Simulation summary

## cubic Mo (Im-3m, no. 229), interstitial C, most favorable site, C 6-fold coordinated to Mo, μ_C referenced to CH₄ consumed and H₂ formed
r²SCAN+rVV10 on rescaled r²SCAN geometries results
remark: the same calculation in r2SCAN missed its lab check on heats of solution
solution energy without ZPE correction: 2.68 eV
ΔE_sol (with r2SCAN ZPE correction): 2.13 eV

## orthorhombic NiSi (Pnma, no. 62), interstitial S, most stable site, S takes a site of Ni and pushes that atom out, S next to 2 Ni and 4 Si, host Ni displaced off the lattice sites, S taken from S2 gas
RPBE on rescaled r²SCAN geometries results
remark: not checked against measurements
solution energy without ZPE correction: 2.91 eV
ΔE_sol (with r2SCAN ZPE correction): 2.94 eV

## amorphous hydrogenated silicon carbide (a-SiC:H) containing 42 at.% hydrogen (Si₄₀C₄₄H₆₀ model), one Kr atom, energetically preferred site in one glass model, centered 2.23 Å from the nearest atom of the unperturbed network, closest approach Kr–H at 2.48 Å
r²SCAN on r²SCAN+rVV10 geometries results
remark: not checked against measurements; the glass is a bond-switching model
E_sol (vs. free gas, < 0 if bound): 0.54 eV

## NiAl (Pm-3m), P trapped at a vacancy of Ni, P next to 8 Al and 6 Ni, including the vacancy's formation, P taken from P2 gas, removed Ni referred to the pure element
RPBE on rescaled r²SCAN geometries results
remark: not checked against measurements
solution energy without ZPE correction: 1.38 eV
ΔE_sol (with r2SCAN ZPE correction): 1.40 eV

## cubic TaC (Fm-3m, no. 225), interstitial Cl, most stable site, Cl takes a site of C and pushes that atom out, Cl next to 6 C and 6 Ta, host C displaced off the lattice sites, Cl taken from HCl with release of H2
RPBE on rescaled r²SCAN geometries results
remark: not checked against measurements; the small cell strains the interstitial, raising its energy
solution energy without ZPE correction: 9.37 eV
ΔE_sol (with r2SCAN ZPE correction): 9.38 eV

## Al3Sc (Pm-3m), Nb on Sc's site
RPBE on r²SCAN geometries results
remark: not checked against measurements
defect formation energy of dissolved Nb, chemical potentials fixed by bulk Nb and bulk Sc: 0.63 eV

## orthorhombic TiSi₂ (Fddd, no. 70), Pt substitutional on Ti
optB86b-vdW on r²SCAN geometries results
remark: not checked against measurements
defect formation energy of dissolved Pt, chemical potentials fixed by bulk Pt and bulk Ti: 1.24 eV

## excess Mo atom in non-crystalline Ni₆₀Nb₄₀, optimized from starting points in the largest free-volume pockets, avg. over sites
RPBE on r²SCAN geometries results
remark: not checked against measurements; a learned potential made the glass
formation energy with μ_Mo = E(bulk Mo): 0.77 eV

## OsAl (Pm-3m), F trapped at a vacancy of Os, F next to 2 Al, including the vacancy's formation, F taken from F2 gas, removed Os referred to the pure element
r2SCAN meta-GGA results
remark: not checked against measurements
solution energy without ZPE correction: -0.53 eV
ZPE-corrected solution energy: -0.52 eV

## hexagonal Ta₂AlC (P6₃/mmc, no. 194), Co substitutional on Al
RPBE on r²SCAN geometries results
remark: not checked against measurements
defect formation energy of dissolved Co, chemical potentials fixed by bulk Co and bulk Al: 1.07 eV

## SiOₓ (amorphous, x = 1.75, cell formula Si₄₀O₇₀), one H2O molecule, energetically preferred site in one glass model, centered 2.82 Å from the nearest atom of the unperturbed network, closest approach H–O at 2.11 Å
r²SCAN on r²SCAN+rVV10 geometries results
remark: not checked against measurements; the glass is a bond-switching model
E_sol (vs. free gas, < 0 if bound): -0.42 eV

## a-SiO₂ (normal density, bond-switching model), one CH4 molecule, energetically preferred site in one glass model, centered 3.07 Å from the nearest atom of the unperturbed network, closest approach H–O at 2.56 Å
r²SCAN on r²SCAN+rVV10 geometries results
remark: not checked against measurements; the glass is a bond-switching model
E_sol (vs. free gas, < 0 if bound): -0.03 eV